Computed values

1. polar orthorhombic (Pca21) ZrO2 with Al on 3.12% of the cation sites, Y on 3.12% of the cation sites and compensating vacancies on 1.56% of the O sites, stress-free, one quasi-random Zr30AlYO63 cell, uniform polarization reversal with the polar and spacer layers swapping roles: DFT (r2SCAN) (remark: not checked against measurements) ferroelectric switching barrier 24.6 meV per formula unit, energy of the polarization-reversed state with respect to the starting state, for a fixed dopant arrangement 20.3 meV per formula unit, half of the polarisation reversal 2P_s along the c-axis 41.9 μC/cm²
2. wurtzite AlN alloyed with Sc at 8.33% of the cation sites, (0001) film, ε$_{xx}$ = ε$_{yy}$ = -3%, single SQS cell (Al$_{44}$Sc$_4$N$_{48}$), lowest unconstrained switching pathway found, 48 f.u. switched: DFT (r2SCAN) (remark: not checked against measurements) ferroelectric switching barrier 86.0 meV per formula unit
3. wurtzite Al0.83Sc0.17N with La on 12.5% of the cation sites, stress-free, one quasi-random Al34Sc8La6N48 cell, uniform polarization reversal through the layered hexagonal structure: DFT-PBEsol (remark: not checked against measurements) ferroelectric switching barrier 152.7 meV per formula unit, energy of the polarization-reversed state with respect to the starting state, for a fixed dopant arrangement 3.0 meV per formula unit, half of the polarisation reversal 2P_s along the c-axis 111.1 μC/cm²
4. wurtzite Al$_{0.67}$Sc$_{0.33}$N alloyed with B at 16.7% of the cation sites, (0001) film with ε$_{xx}$ = ε$_{yy}$ = 0% in the film plane, one Al$_{24}$Sc$_{16}$B$_8$N$_{48}$ SQS supercell, all dipoles reversed together via the layered hexagonal structure: DFT (r2SCAN) (remark: not checked against measurements) ferroelectric switching barrier 235.4 meV per formula unit, energy of the polarization-reversed state with respect to the starting state, for a fixed dopant arrangement 27.9 meV per formula unit
5. tin-doped HfO$_2$ in the polar Pca2_1 phase, Sn on 25% of cation sites, cell relaxed to zero stress, single Hf$_{24}$Sn$_8$O$_{64}$ SQS, all units switched together via the tetragonal structure: HSE06 on r2SCAN+rVV10 geometries (remark: not checked against measurements; the tetragonal structure is distorted) ferroelectric switching barrier 51.7 meV per formula unit
6. strontium-doped ZrO$_2$ in the polar Pca2_1 phase, Sr on 3.12% of cation sites with compensating V_O on 1.56% of O sites, (111) film, ε$_{xx}$ = ε$_{yy}$ = +1%, single SQS cell (Zr$_{31}$SrO$_{63}$), lowest unconstrained switching pathway found, 32 f.u. switched: r2SCAN+rVV10 (remark: not checked against measurements) ferroelectric switching barrier 24.4 meV per formula unit
7. Ca/Si co-substituted wurtzite AlN with cation-site fractions of 8.33% Ca and 8.33% Si, (0001) film with ε$_{xx}$ = ε$_{yy}$ = +3% in the film plane, one Al$_{40}$Ca$_4$Si$_4$N$_{48}$ SQS supercell, all dipoles reversed together via the layered hexagonal structure: DFT-PBEsol (remark: not checked against measurements) ferroelectric switching barrier 212.4 meV per formula unit, energy of the polarization-reversed state with respect to the starting state, for a fixed dopant arrangement 3.0 meV per formula unit, half of the polarisation reversal 2P_s along the c-axis 117.0 μC/cm²
8. wurtzite Al0.67Sc0.33N with Lu on 16.7% of the cation sites, stress-free, one quasi-random Al24Sc16Lu8N48 cell, uniform polarization reversal through the layered hexagonal structure: DFT (r2SCAN) (remark: not checked against measurements) ferroelectric switching barrier 74.5 meV per formula unit, energy of the polarization-reversed state with respect to the starting state, for a fixed dopant arrangement -0.2 meV per formula unit, half of the polarisation reversal 2P_s along the c-axis 91.8 μC/cm²
9. barium-doped HfO$_2$ in the polar Pca2_1 phase, Ba on 3.12% of cation sites with compensating V_O on 1.56% of O sites, (001)-oriented film at +2% epitaxial strain, biaxial, one Hf$_{31}$BaO$_{63}$ special quasirandom structure, uniform switching in which polar layers become spacers and vice versa: r2SCAN+rVV10 (remark: not checked against measurements) ferroelectric switching barrier 25.0 meV per formula unit, energy of the polarization-reversed state with respect to the starting state, for a fixed dopant arrangement 19.3 meV per formula unit, half of the polarisation reversal 2P_s along the c-axis 41.7 μC/cm²
10. wurtzite GaN alloyed with Gd at 8.33% of the cation sites, fully relaxed, one Ga$_{44}$Gd$_4$N$_{48}$ SQS, uniform switching through the layered hexagonal (P6_3/mmc) structure: DFT (r2SCAN) (remark: not checked against measurements) ferroelectric switching barrier 428.7 meV per formula unit, energy of the polarization-reversed state with respect to the starting state, for a fixed dopant arrangement 0.5 meV per formula unit
11. wurtzite AlN with Ca on 16.7% of the cation sites and Ta on 8.33% of the cation sites, stress-free, one quasi-random Al36Ca8Ta4N48 cell, uniform polarization reversal through the layered hexagonal structure: DFT (LDA) (remark: not checked against measurements) ferroelectric switching barrier 154.3 meV per formula unit, energy of the polarization-reversed state with respect to the starting state, for a fixed dopant arrangement 19.4 meV per formula unit, half of the polarisation reversal 2P_s along the c-axis 122.9 μC/cm²
12. w-GaN:(Be,O) with Be substituting 8.33% of cations and O substituting 8.33% of anions, no applied stress, one quasirandom Ga$_{44}$Be$_4$N$_{44}$O$_4$ supercell, lowest-energy route found for polarity inversion of 48 f.u., path unconstrained: DFT (r2SCAN) (remark: not checked against measurements) ferroelectric switching barrier 109.3 meV per formula unit